{"formula": "gas-phase dissociative ionization e⁻ + Ta(OMe) → Ta⁺ + OCH3 + 2 e⁻", "xc": "PBE0-D3(BJ)//ωB97X-D3(BJ)", "remark": "not checked against measurements; an atom's spin-orbit lowering may be too small", "0 K thermochemical threshold energy [eV]": 11.66}
{"formula": "gas-phase dissociative electron attachment e⁻ + ZnMe(OSiMe3) → ZnMe⁻ + OSiMe3", "xc": "ωB97M-V//ωB97X-D3(BJ)", "remark": "not checked against measurements", "0 K thermochemical threshold energy [eV]": 3.79}
{"formula": "electron-induced dipolar dissociation of gaseous TiF₃(NH₂) into TiF₃⁺ and NH₂⁻", "xc": "ωB97M-V//ωB97X-D3(BJ)", "remark": "not checked against measurements", "0 K thermochemical threshold energy [eV]": 12.21}
{"formula": "BI₂⁻ + F dissociation channel of electron attachment to an isolated BFI₂ molecule", "xc": "ωB97M-V//ωB97X-D3(BJ)", "remark": "not checked against measurements", "0 K thermochemical threshold energy [eV]": 5.05}
{"formula": "gas-phase ion-pair formation e⁻ + GaMe3(C2H4) → GaMe3⁻ + C2H4⁺ + e⁻", "xc": "ωB97M-V//ωB97X-D3(BJ)", "remark": "not checked against measurements", "0 K thermochemical threshold energy [eV]": 10.65}
{"formula": "ZrF(OH)₂⁻ + OH channel of dissociative attachment to ZrF(OH)₃ in the gas phase", "xc": "CCSD(T)//ωB97X-D3(BJ)", "remark": "not checked against measurements", "0 K thermochemical threshold energy [eV]": 4.87}
{"formula": "gas-phase dissociative electron attachment e⁻ + Ru(allyl)I(CO) → RuI(CO) + allyl⁻", "xc": "ωB97M-V//ωB97X-D3(BJ)", "remark": "not checked against measurements; a ground state's spin is unsure", "0 K thermochemical threshold energy [eV]": 2.68}
{"formula": "gas-phase dissociative ionization e⁻ + PH2(OMe) → PH2⁺ + OCH3 + 2 e⁻", "xc": "ωB97M-V//ωB97X-D3(BJ)", "remark": "not checked against measurements", "0 K thermochemical threshold energy [eV]": 13.05}
{"formula": "gas-phase ion-pair formation e⁻ + PhCOOH → C7H5O2⁺ (SMILES [O]C(=O)c1ccccc1) (rearranged) + H⁻ + e⁻", "case": "parent molecule: benzoic acid", "xc": "PBE0-D3(BJ)//ωB97X-D3(BJ)", "remark": "not checked against measurements", "0 K thermochemical threshold energy [eV]": 11.43}
{"formula": "the gas-phase dissociative electron attachment e⁻ + TaCl5(NCMe) → TaCl5⁻ + MeCN", "case": "NCMe: acetonitrile", "xc": "ωB97M-V//ωB97X-D3(BJ)", "remark": "not checked against measurements", "0 K thermochemical threshold energy [eV]": -1.88}
{"formula": "reaction GeF₃(g) + e⁻ → GeF₂(g) + F⁻(g)", "xc": "B2GP-PLYP-D3(BJ)//ωB97X-D3(BJ)", "remark": "not checked against measurements", "0 K thermochemical threshold energy [eV]": -0.50}
{"formula": "gas-phase dissociative ionization e⁻ + Ir(Me-amd)(CO)2 → Ir(CO)2⁺ + Me-amd + 2 e⁻", "case": "Me-amd: N,N'-dimethylacetamidinato", "xc": "r2SCAN-D4//ωB97X-D3(BJ)", "remark": "not checked against measurements; a ground state's spin is unsure", "0 K thermochemical threshold energy [eV]": 12.86}
{"formula": "gas-phase dissociative ionization e⁻ + AsPhCl2 → AsCl2 + Ph⁺ + 2 e⁻", "xc": "r2SCAN-D4//ωB97X-D3(BJ)", "remark": "not checked against measurements", "0 K thermochemical threshold energy [eV]": 11.09}
{"formula": "gas-phase dissociative ionization e⁻ + Htriaz → (CH3)2CHNNNH + iPr⁺ + 2 e⁻", "case": "parent molecule: 1,3-diisopropyltriazene", "xc": "r2SCAN-D4//ωB97X-D3(BJ)", "0 K thermochemical threshold energy [eV]": 10.18}
{"formula": "gas-phase ion-pair formation e⁻ + Zr(OEt)4 → Zr(OEt)3⁺ + OEt⁻ + e⁻", "xc": "PBE0-D3(BJ)//ωB97X-D3(BJ)", "remark": "not checked against measurements", "0 K thermochemical threshold energy [eV]": 8.90}
{"formula": "ionizing electron–TiF₂(NH₂) collision in the gas phase that yields the TiF₂ cation, a neutral NH₂ fragment and 2 free electrons", "xc": "B2GP-PLYP-D3(BJ)//ωB97X-D3(BJ)", "remark": "not checked against measurements", "0 K thermochemical threshold energy [eV]": 11.97}